SevenNet-0 (machine-learned potential) run on La-Ni-Ga-Al compound LaNi4Ga2Al (R-3m) finished: single-crystal elastic constant C44 = 23.32 GPa, Poisson's ratio from the Hill-averaged bulk and shear moduli = 0.404, speed of sound (longitudinal, polycrystalline) = 4.324 km s⁻¹, transverse elastic wave velocity in the polycrystal = 1.736 km s⁻¹, θD^el = 235.8 K
vdW-DF-cx run on SnPbSSe (Pm) finished: conduction-band effective mass = 0.20 m_e
PET-MAD-S 1.6 (machine-learned potential) run on CZGeS (Aem2) finished: formation energy = -0.59 eV atom⁻¹
mBJ run on strontium nickel tungstate (I4/m) (remark: doubtful) finished: hole effective mass (harmonic mean over directions) = 0.787 m_e
Stillinger-Weber (force field) run on CdHgZn2Te4 (Pm), +1.2% biaxial strain in the (001) plane finished: strain energy = 2.149 meV atom⁻¹, average in-plane stress (tensile positive) = 0.910 GPa
LAK run on lanthanum titanium platinum germanide LaTiPt2Ge2 (P-3m1) finished: computed electronic band gap = 0.00 eV
MACE-MPA-0 (machine-learned potential) run on Sc5Au3 (P4/mmm) finished: lowest zone-center optical phonon frequency (negative if imaginary) = 35.45 cm-1
HSE06 run on lead monosulfide (Amm2), +1.5% (001) biaxial strain finished: computed minimum direct band gap = 1.232 eV, strain energy = 0.743 meV atom⁻¹, average in-plane stress (tensile positive) = 0.346 GPa; vs experimental value: unstrained PbS (rocksalt, Fm-3m): smallest direct gap 0.41 eV (300 K, direct)
mBEEF run on Mo2WVSe5Te3 (Pm), at 4.5 gigapascals finished: computed electronic band gap = 0.00 eV
SevenNet-l3i5 (machine-learned potential) run on titanium cobalt nickel silicide Ti2CoNiSi4 (Pm) (remark: doubtful: it relaxed to a cell whose proportions differ from the given one's by over 8%) finished: formation energy = -0.55 eV atom⁻¹
WC run on elemental tin (R-3m) finished: N(E) within ~0.2 eV of EF = 0.546 states/eV per atom, average electron speed at the Fermi level = 12.32 10⁵ m/s
r2SCAN run on Y-Hf-Pt compound YHfPt6 (Cmmm), Cmmm-ordered finished: ρ_calc = 18.00 g/cm³, mean nearest-neighbour distance = 2.823 Å, lattice parameter along the a axis = 5.721 Å, lattice constant b = 17.14 Å, unit-cell edge length c = 8.116 Å
PBEsol run on lanthanum copper titanium sulfide La3CuTiS7 (P63) finished: static dielectric constant ε0 = 16.7
PBEsol run on AgPbSeBr (P4/nmm) finished: computed electronic band gap = 0.00 eV
r2SCAN+rVV10 run on MnVSe3 (P21/m), +0.75% biaxial strain in the (001) plane finished: N(E) within ~0.2 eV of EF = 0.352 states/eV per atom, highest spin moment of any atom = 3.813 μB, strain energy = 0.556 meV atom⁻¹, average in-plane stress (tensile positive) = 0.603 GPa
PBEsol run on Mo-Ru compound Mo5Ru2 (C2/m) finished: volume = 14.9 Å³/atom